DFT results

Ti(N(CH3)2)(NH)* + H* → Ti(NH)* + HN(CH3)2* on the N/Ti-terminated TiN(100) surface by r²SCAN+rVV10//rev-vdW-DF2 (remark: this method puts whole depositions too far uphill) → ΔE_rxn (species adsorbed separately) 1.23 eV
one H2O molecule incorporated in a-Ga2O3 (intact or as two OH groups), at a site beside a void where it rests at charge 0 as two hydroxyls, with O bonded to Ga at 1.90 Å, Ga at 1.92 Å, and O bonded to Ga at 1.87 Å, Ga at 2.25 Å by DD-PBE0 (remark: a learned potential made the glass; not checked against measurements, and a related check on crystals missed; one site in one model) → total energy of the two-hydroxyl configuration minus that of the molecular configuration -0.27 eV